Simulation summary

We ran rev-vdW-DF2 on CCHCHCHC adsorbed on Ir(111) already carrying 5.8 O adatoms per square nanometre (cell cross-section 1.03 nm^2) (remark: the layer rearranges into a higher form than its reference, and a lower one may exist) and found that its shortest C-Ir distance (adsorbate C, surface Ir) is 1.98 Å, its length of the longest C-C bond within the adsorbed species is 1.41 Å and its length of the C–H bond in the adsorbed state is 1.09 Å.